We ran r2SCAN with HSE06 band edges on a sodium atom occupying a zirconium lattice site (Na<sub>Zr</sub>) in ordered Hf<sub>0.5</sub>Zr<sub>0.5</sub>O<sub>2</sub> (space group P2<sub>1</sub>, No. 4) (an ordered alloy, in the growth that favours it most, with chemical potentials relative to the elements of -2.29 eV for Na and -9.04 eV for Zr) (remark: not checked against measurements) and found that its defect formation energy at the valence band maximum (q = 0) is 4.91 eV, its defect formation energy at the valence band maximum (q = -1) is 6.00 eV, its defect formation energy at the valence band maximum (q = -3) is 8.71 eV and its defect formation energy E^f for a mid-gap Fermi level is 0.15 eV. When BH<sub>3</sub>* + F* → BH<sub>2</sub>* + HF* on Mo(110) predosed to 10.7 F per nm² (1.12 nm² cell) is calculated with rev-vdW-DF2 (remark: not checked against measurements; the layer rearranges into a higher form than its reference, and a lower one may exist; an adsorbed state may be short-lived; the layer has a lower arrangement that the search missed), the ΔE of reaction with adsorbates at infinite separation is 0.85 eV. We ran DFT (r2SCAN) on aluminum oxide (space group R-3c, No. 167) (corundum-type structure, in biaxial tension in (0001), equal strains in the plane, free along its normal) (remark: past the first instability in r2SCAN) and found that its E<sub>strain</sub> at 21% biaxial strain is 929.3 meV/atom and its E<sub>strain</sub> at 22% biaxial strain is 993.6 meV/atom. When the gas-phase ion-pair formation e⁻ + MgCl(OMe) → MgCl⁻ + OCH3⁺ (rearranged) + e⁻ is calculated with B2GP-PLYP-D3(BJ)//ωB97X-D3(BJ) (remark: not checked against measurements), the 0 K thermochemical threshold energy is 9.72 eV. When a Si atom (in C3H9Si; bonded to 3 C, and to O of the surface) of reacted SiHMe3 (split into C3H9Si (on O) and H (on Ru)) on O-precovered Ru(0001) (0.25 ML, hcp sites, 2×2) (coverage 0.99 per nm²) is calculated with r2SCAN on r2SCAN+rVV10 geometries (remark: other products may be lower), the ground-state Bader charge of Si is 2.88 e, the Bader charge on Si in the core-hole state, including the charge of the hole is 2.21 e and the Bader electrons gained by the adsorbate upon core-hole creation (overestimates the charge transfer) is 0.38. When the reaction Mo(NMe2)3* + H2 → MoH(NMe2)2* + HNMe2 on amorphous SiO<sub>2</sub> slab with a surface OH density of 4.1 nm⁻² after a single ligand exchange between Mo(NMe2)4 and O-H* giving O-Mo(NMe2)3* and Me2NH (1.45 nm² cell) is calculated with r2SCAN+rVV10 (remark: a structure isn't fully relaxed; one patch of a glass that a learned potential made; the slab has a lower form), the Bader charge of the reacting Mo atom at the transition state is 1.92 e and the Bader charge of the reacting N atom at the transition state is -1.15 e. When Ru on B's site in BN (space group F-43m) (charge +1, no free-carrier scattering, 1e20 defects/cm³, 300 K, relaxation-time approximation) is calculated with HSE06 (partly with r2SCAN force constants) + T-matrix and Boltzmann transport (remark: the same calculation in r2SCAN missed its lab check on dopants that give free carriers; the defect's scattering is probably a little low; from a small supercell, whose images affect the defect strongly), the frequency below which phonons contribute 50% of κ<sub>L</sub> is 12 THz and the phonon mean free path ℓ at which the normalised accumulated κ is 50% is 110 nm. We ran HSE06 ΔSCF on r2SCAN+rVV10 geometries on an O atom (in MoO2; bonded to Mo; accepting an H bond from O; one of 2 alike) of the adsorbed product of the step O-H* + O-MoO2Cl* → (O)2MoO2* + HCl (earlier: MoO2Cl2 binds at O-H and loses Cl as HCl) on a-InGaZnO<sub>4</sub> (6.9 OH/nm²) (coverage 0.86 per nm²) (remark: not checked against measurements; one small patch, and a learned potential made the glass; the surface is metastable, as it has a lower form; the product may have lower forms) and found that its chemical shift ΔE<sub>b</sub> of the oxygen 1s binding energy relative to oxygen bonded to molybdenum in MoO<sub>2</sub>Cl<sub>2</sub> vapour is -3.06 eV.